gas-phase ion-pair dissociation e⁻ + SbH2I → SbHI⁺ + H⁻ + e⁻ by ωB97M-V//ωB97X-D3(BJ) (remark: not checked against measurements) -> thermochemical threshold energy at 0 K 10.04 eV
CoSi2 (Fm-3m), interstitial Mn by PBEsol -> local magnetic moment of the Mn defect atom along the cell's 1.39 μB
beta-Si3N4, point defect Fe_i, charge +2, spin 2, about Ci symmetry, nucleus: Si with 4 N at 1.70 to 1.77 Å, 2.83 Å from the atom with the most spin, mean of 2 alike, the lower in isotropic coupling's size of 2 such by r2SCAN on HSE06 geometries (remark: the isotropic part lacks core polarization) -> isotropic ²⁹Si hyperfine coupling a 0.34 MHz, axial ²⁹Si hyperfine coupling b (A∥ = a + 2b) -0.63 MHz
gas-phase dissociative electron attachment e⁻ + MoMeCl4 → MoMeCl3 + Cl⁻ by ωB97M-V//ωB97X-D3(BJ) (remark: not checked against measurements) -> thermochemical threshold energy at 0 K -1.59 eV
transition state of the gas-phase oxidative addition Ru(Me-amd)2(CO) + NH3 → RuH(Me-amd)2(NH2)(CO), singlet path; Me-amd: N,N'-dimethylacetamidinate by ωB97X-D3(BJ) -> magnitude of the imaginary frequency 529 cm-1, total Hirshfeld charge on the first reactant's atoms 0.14 e
cubic RuAl (Pm-3m, #221), point defect Al_Ru by r2SCAN -> relaxation volume (108-site supercell) 2.9 Å³, Bader charge of the antisite Al atom 0.76 e
wurtzite-type CoO(0001) surface with a bridging OH coverage of 5.7 nm⁻² (model of the native oxide of Co), bis(ethylcyclopentadienyl)ruthenium adsorbed on a full inhibitor layer of acetylacetone (enol) (bound by Hacac + OH* → C5H7O2* + H2O; 2.8 per nm²), less one molecule per cell,, surface cell area 1.40 nm² by transition-state theory on r2SCAN+rVV10 (remark: not checked against measurements; with estimated vibrations) -> Arrhenius activation energy of molecular desorption (250 °C) 0.77 eV, log10 of the prefactor of molecular desorption in s⁻¹ (250 °C) 18.2, log10 of the rate constant of molecular desorption in s⁻¹ (150 °C) 9.0, log10 of the rate constant of molecular desorption in s⁻¹ (250 °C) 10.8, log10 of the rate constant of molecular desorption in s⁻¹ (350 °C) 12.0
reaction Ru(tmm)(CO)3* → Ru(CH2C(CH)CH2)(CO)3* + H* on Ru(0001) precovered with 1.9 tmm per nm², 1.59 nm² cell, tmm: trimethylenemethane by rev-vdW-DF2 (remark: this method missed its lab check on clean surfaces' barriers) -> activation barrier from the adsorbed reactant 0.46 eV, energy of the transition state relative to the gas-phase reactant -2.75 eV, energy of the transition state less that on the clean surface, both relative to the gas 0.29 eV
[CeF6]²⁻(aq), oct., spin mult. 1 by B3LYP-D4/C-PCM with no outer waters -> highest harmonic wavenumber 475 cm-1
AlN, point defect Mn_Al, 1 × 10^20 defects per cm^3, each with charge +2 and 2 unpaired electrons, no scattering by free carriers, mean over crystal directions by PBEsol (partly with r2SCAN force constants) + T-matrix and Boltzmann transport (remark: the same calculation in r2SCAN missed its lab check on dopants that give free carriers; the defect's scattering is probably a little low; leaves out scattering by the defect's spin or reorientation) -> reduction of the lattice thermal conductivity at 300 K 45 %, added thermal resistivity at 300 K 2.6 m K/kW
diamond (C), Cl_i migration, path: the lowest for long-range travel, charge -1 by PBEsol (remark: a change of spin could lower the barrier) -> migration barrier 2.47 eV
Mo, molybdenum-vacancy-assisted migration of molybdenum-site nickel, path: the lowest for long-range travel by RPBE (remark: the same calculation in PBEsol missed its lab check) -> lowest principal value of the saddle's elastic dipole less the ground state's orientation average (positive if it expands the crystal) -3.8 eV, middle principal value of the saddle's elastic dipole less the ground state's orientation average (positive if it expands the crystal) 0.5 eV, highest principal value of the saddle's elastic dipole less the ground state's orientation average (positive if it expands the crystal) 1.7 eV
α-AlF3(01-12) with a single AlF3 ad-unit, reaction Al(CH3)* + 2 F* → AlF2(CH3)(g) at the added Al atom (originally bonded to 5 F), 1.92 nm² supercell by rev-vdW-DF2//r2SCAN+rVV10 (remark: not checked against measurements) -> desorption energy of the etch product 2.79 eV
rearranged F-bearing amorphous SiO2 surface at an adsorbed HF coverage of 5.5 nm⁻², 1.45 nm² supercell by RPBE//r2SCAN+rVV10 (remark: a rebuilt layer, which a real surface needn't reach; one patch of a glass that a learned potential made) -> shift of the vacuum level from the unmodified surface (against the potential deep in the slab) -0.18 eV
gas-phase dissociative ionization e⁻ + BMe(NMe2)2 → BMe(NMe2)⁺ + NMe2 + 2 e⁻ by r2SCAN-D4//ωB97X-D3(BJ) (remark: not checked against measurements) -> thermochemical threshold energy at 0 K 10.04 eV
gas-phase reaction [Cd(NH2)2]2 → 2 Cd(NH2)2 by a collision-limit estimate on ωB97M-V//PBE0-D3(BJ) (remark: not checked against measurements) -> log10 of an upper bound on the high-pressure rate constant in s⁻¹ (200 °C) 4.6, log10 of an upper bound on the high-pressure rate constant in s⁻¹ (300 °C) 7.1, log10 of an upper bound on the high-pressure rate constant in s⁻¹ (400 °C) 8.9